First-principles data

| Crystal | Space group | Functional | Remark | Result |
|---|---|---|---|---|
| BAl4Sb5 | I-4 | DFT-r2SCAN | - | hole mass (harmonic mean over directions) 0.189 m_e |
| AgZnSO4F | C2/c | DFT-PBEsol | doubtful | hole mass (harmonic mean over directions) 6.103 m_e |
| copper indium aluminum telluride (CuIn$_{4}$AlTe$_{8}$) | P$\bar{4}$2m, tetragonal | DFT-PBEsol | - | hole mass (harmonic mean over directions) 0.164 m_e; shear modulus (Hill average) 15.46 GPa; Young's modulus (Hill average) 39.29 GPa; elastic constant C11 40.96 GPa; elastic constant C12 20.04 GPa |
| Ba2Se3S | P1 | DFT-r2SCAN | - | hole mass (harmonic mean over directions) 1.219 m_e |